| Crystal | Case | Method | Remark | Decelerating force on the departing fragment at 107.62 fs [eV/Å] | Decelerating force on the departing fragment at 136.34 fs [eV/Å] | Decelerating force on the departing fragment at 175.34 fs [eV/Å] | Decelerating force on the departing fragment at 217.34 fs [eV/Å] | Decelerating force on the departing fragment at 253.34 fs [eV/Å] |
|---|---|---|---|---|---|---|---|---|
| m-ZrO2(-111) surface, modified from bare by replacing O with 2 F (6.8 nm⁻²) | recoil ejection of ZrF from the surface, outward-normal kick to the whole ZrF group incl. shared ligands, 4 Zr-O, 3 Zr-F and 1 F-Zr bonds to the surface, Zr 2.95 Å below the highest atom, 1.33 nm² cell, 0 K, one trajectory, 14.21 eV recoil, departing fragment = kicked atoms plus ligands that stayed on them, minus any that broke away | r2SCAN molecular dynamics | may be off, as the trajectory didn't conserve energy well | 2.72 | 0.72 | -1.38 | -0.71 | 0.35 |